## clean Mo(110), O atom (bonded to C and Ru) of intact adsorbed Ru(acac)3, coverage 0.65 per nm²
r2SCAN on r2SCAN+rVV10 geometries results
remark: partly dissociated, with a bond stretched by over 18%; at best metastable, as a reacted form is lower
Bader charge of O (ground state): -1.15 e

## O-site Cl in amorphous In-Ga mixed oxide ([In]:[Ga] = 3:1), at an O site originally bonded to In at 2.15 Å, In at 2.16 Å, In at 2.17 Å, In at 2.21 Å, Fermi level at the conduction band minimum, against ½Cl2 and ½O2
r2SCAN meta-GGA results
remark: a learned potential made the glass; not checked against measurements; one site in one model; includes a lasting rearrangement of the glass
formation energy (charge +1): 1.72 eV

## clean (100) surface of TiN, Si atom (in Br3Si; bonded to 3 Br, and to Ti of the surface) of reacted SiBr4 (split into Br3Si (on Ti) and Br (on Ti)), coverage 0.86 per nm²
RPBE ΔSCF on r2SCAN+rVV10 geometries results
remark: not checked against measurements; other products may be lower
core-level Si 2p3/2 binding-energy shift (relative to Si bonded to 4 Br in gaseous SiBr4, after adding the adsorbate-free surface's work function): -5.18 eV

## Ru in place of Ti at the coincidence-lattice heterointerface of C54 TiSi₂(001) and Si-terminated 3C-SiC(111), substituting on the most open Ti site, one solute atom per 0.59 nm², matched at 3:7 surface cells, rotated by 10.7°, SiC strained by 1.6% and 1%, with a the shortest axis and c the longest
r2SCAN meta-GGA results
remark: not checked against measurements; an idealized interface, with no sites tried inside the SiC
segregation energy from a substitutional site in bulk TiSi2 (negative if bound): 0.75 eV